Simulation summary

When the [Sb(C₂O₄)(OH)(H₂O)] species in an aqueous medium (distorted seesaw, singlet, ligand bound by 2 carboxyl O; ligand, in any protonation state: oxalate) is calculated with ωB97M-V/SMD//B3LYP-D4 with no outer waters, the lowest Sb–O(carboxyl) Wiberg bond index is 0.45, the largest Wiberg bond index between Sb and a carboxyl O of the ligand is 0.51, the Sb-OH bond order (Wiberg) is 0.77 and the Wiberg bond index (WBI) of the Sb–water bond is 0.26.